## Pb2SnSe3 [P-3m1, trigonal], bismuth at the tin position, 1-in-4 replacement
DFT (r2SCAN) results
remark: doubtful: it includes the strain energy of another functional's geometry
substitution energy: 0.68 eV

## RuTe2 [Pa-3, cubic], bismuth at the tellurium position, 1-in-16 replacement
MACE-MPA-0 (machine-learned potential) results
substitution energy: 0.95 eV

## InAl3PAs3 [Cm], Sn substituting for In, 1 in 4
DFT-LDA results
remark: doubtful: it includes the strain energy of another functional's geometry
substitution energy: 1.05 eV

## InAlSb2 [R3m, rhombohedral], germanium at the antimony position (next to 3 Al and 1 In), 1-in-14 replacement
DFT (r2SCAN) results
remark: doubtful
substitution energy: 0.91 eV